Simulation summary

α-AlF3 (R-3c), interstitial Ru / DD-RSH-CAM (remark: the guest may have taken a host atom's site) / shortest Ru–F bond length, q = +5 1.77 angstrom / shortest Ru–F bond length, q = +4 1.82 angstrom / shortest Ru–F bond length, q = +3 1.90 angstrom
fluorite calcium fluoride, ruthenium dopant on a calcium site (Ru_Ca) / DFT-HSE06 (remark: this charge state isn't settled) / shortest Ru–F bond length, q = +4 1.90 angstrom / off-centre displacement of the Ru atom at charge +4 0.02 angstrom / shortest Ru–F bond length, q = +3 1.98 angstrom / off-centre displacement of the Ru atom at charge +3 0.00 angstrom / shortest Ru–F bond length, q = +2 2.04 angstrom / off-centre displacement of the Ru atom at charge +2 0.01 angstrom